DFT results

r²SCAN predicts that a neutral S-on-Se antisite in Sn3S2Se (P-3m1) (24-atom cell, from the pure elements) (remark: doubtful: it includes the strain energy of another functional's geometry) has a formation energy E_f of -0.01 eV.
MACE-MPA-0+D3(BJ) (machine-learned potential) gives a neutral vacancy on the beryllium sublattice (next to 4 Se) in Be₄CdSSe₄ (No. 44) (relative to the pure elements, supercell of 30 atoms) a formation energy E_f of 2.66 eV.
PET-OMat-S+D3(BJ) (machine-learned potential) gives a neutral As-on-Sb antisite (site 2 of 4) in In3Al3As2Sb4 (P3m1) (48-atom cell, from the pure elements) a formation energy E_f of -0.40 eV.
PET-OMat-S (machine-learned potential) gives a neutral vacancy on the carbon sublattice (site 1 of 2) in Hf₄C₃N (No. 166) (relative to the pure elements, supercell of 32 atoms) a formation energy E_f of 2.10 eV.